surface step SiFI2(ads) → SiI2(ads) + F(ads) on CsCl-structured RuSi(110) with mixed Ru/Si termination / RPBE//rev-vdW-DF2 (remark: not checked against measurements) / reaction energy (each species adsorbed separately) 1.16 eV
step in which adsorbed CHCHCCH and adsorbed O react to give adsorbed CHCCHC and adsorbed OH on Ru(10-11) / r²SCAN+rVV10//rev-vdW-DF2 (remark: not checked against measurements) / reaction energy (each species adsorbed separately) 0.22 eV